First-principles data

With HSE06, we obtain for Zr3IrCu2Zn3 [P-62m] a V/N of 16.4 A^3/atom. With LDA, we obtain for Ga2S2Te [I4_1md] a V/N of 24.2 A^3/atom.